Calculated properties

Ba2HfO4 in I4/mmm by r²SCAN -> calculated band-gap energy 3.85 eV